Simulation summary

According to DFT-PBEsol, ordered InP0.5As0.5 [P-4m2] (-0.8% equibiaxial strain in (110)) (remark: doubtful: the gap is so narrow that the bands may be crossed or inverted) has a computed bandgap energy of 0.10 eV.
According to HSEsol, delafossite CuInO2 [R-3m] (+0.75% biaxial strain in the (11-20) plane) has a computed bandgap energy of 1.56 eV.